Computed values

formula  symmetry  system  theory  remark  ΔE_f [eV]
AlCoHf  P31m, #157  neutral Hf-on-Al antisite (Hf_Al), pure-element reservoirs, 27-atom supercell  r2SCAN+rVV10  -  1.13
ZrIr2Pt  P4/mmm  neutral Pt vacancy, 32-atom cell, from the pure elements  TM  doubtful: it includes the strain energy of another functional's geometry  3.90
LiReO3  R3c  neutral Re vacancy, 40-atom cell, from the pure elements  DFT-PBEsol  -  0.84
KMnCl3  P-1  neutral Cl vacancy (site 3 of 3), 30-atom cell, from the pure elements  DFT-HSE06  -  4.30
Co₄NiPt  P6/mmm, #191  neutral vacancy on the Pt sublattice (V_Pt), pure-element reservoirs, 36-atom supercell  DFT-r2SCAN  doubtful: a reported test of magnetic order or of stability may not show what is said of it  1.80
Al₂NP  Pmn2₁, #31  neutral P-on-Al antisite (P_Al) (4-fold site), pure-element reservoirs, 32-atom supercell  DFT-HSE06  doubtful: it includes the strain energy of another functional's geometry  2.23
Mo₂S₃Se  Pmc2₁, #26  neutral interstitial Cu (Cuᵢ), pure-element reservoirs, 24-atom supercell  PET-MAD-S 1.6+D3(BJ) (machine-learned potential)  -  0.57
Ba3Pt7Pd2  C2/m  neutral Ba interstitial, 36-atom cell, from the pure elements  DFT-r2SCAN  doubtful: a label or description may not fit the structure that was computed  3.50